Simulation summary

LAK gives a neutral Si vacancy (site 2 of 6) in SnSi6C [P3m1] (32-atom cell, from the pure elements) (remark: doubtful: it includes the strain energy of another functional's geometry) an energy of formation of 3.5 eV.
r²SCAN predicts that La6Ga2BC [Cm] has a mean atomic volume of 27 Å3/atom.
r²SCAN predicts that a neutral germanium-on-tin antisite (site 2 of 3) in tetragonal ordered Sn0.6Ge0.4 [I-4m2, tetragonal] (30-atom cell) has an average displacement of first-nearest-neighbor atoms away from the defect site of -0.132 angstrom and a largest displacement of a host atom of 0.140 angstrom.
EV93 predicts that carbon incorporated on the oxygen sublattice (3-fold site) in orthorhombic O3 Sn1 Sr1 [Imma, orthorhombic] (1 in 18) has a net spin magnetic moment per cell of 1.998 μ_B and a maximum site-projected spin moment of 0.794 μ_B.
r²SCAN predicts that Fe2CrO5 [C2/c] has a density of electronic states g(E) within roughly 0.4 eV on either side of the Fermi level of 0.407 states/eV per atom and a maximum site-projected spin moment of 3.378 μ_B.
GGA-PBEsol predicts that hexagonal Mg5 Zn1 [P-6m2, hexagonal] has a density of electronic states g(E) within roughly 0.2 eV on either side of the Fermi level of 0.398 states/eV per atom.
HSE gives the (10-11) surface plane of hexagonal Ba1 Fe2 H6 [P6/mmm, hexagonal] (12.3 Å film) a calculated energy band gap of 0.0 eV.
MS0 gives HfRhSi [Pnma] a density of electronic states g(E) within roughly 0.4 eV on either side of the Fermi level of 0.581 states/eV per atom.